r2SCAN+U predicts that a (101)-oriented surface of TlBa2Cr2F11 [I4/mmm] has an ionization energy of 5.93 eV.
r2SCAN meta-GGA predicts that a (100)-oriented surface of Na2BSO4F3 [P-1] has an ionization energy of 7.26 eV.
r2SCAN meta-GGA gives the (100) surface of diamond cubic Si [Fd-3m] an ionization energy of 5.12 eV. When the (100) surface of Si (Fd-3m) is measured, the ionisation energy is 5.11 eV (single crystal, (100) face, photoelectric yield threshold).
r2SCAN meta-GGA gives a (20-1)-oriented surface of Ga4SnO8 [C2/m] an ionization energy of 8.06 eV.
r2SCAN meta-GGA predicts that a (10-14)-oriented surface of Sr2O(CN2) [R-3m] has an ionization energy of 4.10 eV.
r2SCAN meta-GGA predicts that a (010)-oriented surface of HfVO4 [P2/c] has an ionization energy of 5.76 eV.
r2SCAN meta-GGA predicts that a (110)-oriented surface of half-Heusler ScRhTe has an ionization energy of 3.59 eV.
DFT (PBEsol) gives a (100)-oriented surface of Ba4In6O13 [Iba2] an ionization energy of 5.44 eV.
r2SCAN meta-GGA predicts that a (100)-oriented surface of Ga2Ge2O7 [P2_1/c] has an ionization energy of 8.68 eV.
r2SCAN meta-GGA predicts that a (001)-oriented surface of Cs2Ca2TeO6 [C2/m] has an ionization energy of 2.38 eV.
r2SCAN meta-GGA predicts that a (102)-oriented surface of ZnBe3Te4 [I-42m] has an ionization energy of 5.52 eV.
r2SCAN+rVV10 predicts that a (0001)-oriented surface of ilmenite-type KSbO3 has an ionization energy of 4.17 eV.
r2SCAN+rVV10 gives a (101)-oriented surface of SbSeBr [Pnma] an ionization energy of 6.02 eV.
r2SCAN+rVV10 predicts that the (10-10) surface of Sc2O2S [P63/mmc] has an ionization energy of 6.01 eV.
r2SCAN meta-GGA gives the (010) surface of InAl2N3 [Cmc21] an ionization energy of 5.54 eV.
r2SCAN meta-GGA gives the (010) surface of LiAuS [Fddd] an ionization energy of 5.37 eV.
r2SCAN meta-GGA predicts that a (20-1)-oriented surface of RbRh5S8 [C2/m] has an ionization energy of 4.16 eV.
r2SCAN meta-GGA predicts that the (010) surface of MnWO4 [P2/c] has an ionization energy of 5.50 eV.
r2SCAN meta-GGA gives a (10-2)-oriented surface of Li5TiAs3 [P2_1/c] an ionization energy of 3.86 eV.
r2SCAN+rVV10 gives a (0001)-oriented surface of InGeSe3 [R-3] an ionization energy of 6.13 eV.
r2SCAN+rVV10 predicts that a (101)-oriented surface of AcBi3S6 [P2_1/m] has an ionization energy of 6.04 eV.
r2SCAN+rVV10 predicts that a (01-18)-oriented surface of Pb3SnTe4 [R-3m] has an ionization energy of 4.57 eV.
r2SCAN meta-GGA predicts that a (10-10)-oriented surface of K6MnS4 [P6_3mc] has an ionization energy of 2.38 eV.
r2SCAN+rVV10 gives the (0001) surface of AlSiTe3 [P-31m] an ionization energy of 5.60 eV.